DFT results

r²SCAN+rVV10 gives EtOH adsorbed on GaN(0001), with three Cl for every four top Ga atoms (not dissociated, surface concentration 0.95E14 cm-2) (remark: the slab has an unscreened polarization field; a bond of the surface opens) a shortest O_ads–Ga_surf bond distance of 1.94 Å, a shortest hydrogen bond donated by the adsorbate's O-H group, H···Cl distance of 1.93 Å, a maximum change in C–O bond length upon adsorption of 0.059 Å, a maximum change in O–H bond length upon adsorption of 0.040 Å and a maximum change in C–H bond length upon adsorption of -0.014 Å.